DFT results

gaseous Cl2O⁺, doublet, cation of: dichlorine monoxide / ωB97X-D3(BJ) / O-Cl distance (center to ligand): 1.619 Å / Cl-O-Cl angle: 118 degrees